With r2SCAN, we obtain for SrSi$_{2}$ (space group P6/mmm) a magnetic moment of 0.00 μB/atom.

Calculations on Zr$_{3}$AlSi$_{2}$N (space group Fd-3m) with r2SCAN yield a magnetic moment of 0.00 μB/atom.

With r²SCAN+rVV10, we obtain for full-Heusler Ru$_{2}$ZrSn a magnetic moment of 0.00 μB/atom.

Calculations on TiTa$_{3}$C$_{4}$ (space group Pm-3m) with r2SCAN yield a magnetic moment of 0.00 μB/atom.

Calculations on MgCo$_{2}$S$_{4}$ (space group Fd-3m) with r2SCAN yield a magnetic moment of 0.00 μB/atom.

With PBEsol, we obtain for Hf$_{2}$Pt$_{2}$InSb (space group P-4m2) a magnetic moment of 0.00 μB/atom.

With r2SCAN, we obtain for ordered Mg$_{0.5}$Cd$_{0.5}$P$_{2}$ (space group F222) a magnetic moment of 0.00 μB/atom.

With r²SCAN+rVV10, we obtain for Li$_{3}$SrNiBi$_{5}$ (space group P4/nmm) a magnetic moment of 0.00 μB/atom.

Calculations on Ba2AgBi (space group Amm2) with r²SCAN+rVV10 yield a magnetic moment of 0.00 μB/atom.

Calculations on Cs$_{2}$BaSb (space group F-43m) with r2SCAN yield a magnetic moment of 0.00 μB/atom.

With r2SCAN, we obtain for LiAlTi2N4 (space group P2/m) a magnetic moment of 0.00 μB/atom.

With PBEsol, we obtain for Sc$_{2}$PbC (space group R-3m) a magnetic moment of 0.00 μB/atom.

Calculations on FeAlBP3O12 (space group P-3) with r²SCAN+U (remark: the magnetic order is undecided) yield a magnetic moment of 0.00 μB/atom.

With r2SCAN, we obtain for RuAl$_{3}$ (space group Pm-3m) a magnetic moment of 0.00 μB/atom.

With r²SCAN+rVV10, we obtain for triclinic NbS$_{3}$ a magnetic moment of 0.00 μB/atom.

Calculations on Fe4Co4GaAl4Si3 (space group P-43m) with r2SCAN yield a magnetic moment of 0.00 μB/atom.